First-principles data

## CrTi₂HfC₂N₂ (Cm), Cm order with 54% unlike pairs
r2SCAN results
density: 7.664 g cm⁻³
average nearest-neighbor distance: 2.112 Å
lattice constant a: 10.11 Å
b lattice parameter: 3.089 Å
cell length c: 10.66 Å
conventional unit cell angle β: 100.1 deg

## TiZnAl (P63/mmc), -2% uniaxial strain along [1-100]
PBEsol results
calculated electronic band gap: 0.0 eV

## FePSe (Immm)
MS0 results
density of states within about 0.2 eV of the Fermi energy: 0.539 states/eV per atom
spin polarization near the Fermi level: -20.56 %
highest spin moment of any atom: 1.437 μB

## CuC₂N₃ (copper(I) dicyanamide) (Cmcm), +1% uniaxial strain along [001]
HSE06+D3 results
atomic volume: 15 Å³/atom